Simulation summary

Sn on Mg's site in MgO (space group Fm-3m) (charge +1, spin 1/2, about Oh symmetry, nucleus: Sn with 6 O at 2.18 Å, part of the defect and with the most spin) was studied in hybrid DFT (HSE06) (remark: this charge is never the stable one; the isotropic part lacks core polarization), where its principal ¹¹⁹Sn hyperfine value (smallest in size) equals -24734 MHz, its principal ¹¹⁹Sn hyperfine value (middle in size) equals -24734 MHz and its principal ¹¹⁹Sn hyperfine value (largest in size) equals -24734 MHz.
Within hybrid DFT (HSE06), a defect pair of an aluminum-on-tin substitution and an aluminum-on-tin substitution in rutile tin dioxide (space group No. 136) (charge -1, spin 1/2, about Cs symmetry, nucleus: Sn with 6 O at 2.04 to 2.21 Å, 2.21 Å from the atom with the most spin) (remark: the isotropic part lacks core polarization) is found to have a principal ¹¹⁹Sn hyperfine value (smallest in size) of 128 MHz, a principal ¹¹⁹Sn hyperfine value (middle in size) of 132 MHz and a principal ¹¹⁹Sn hyperfine value (largest in size) of 153 MHz.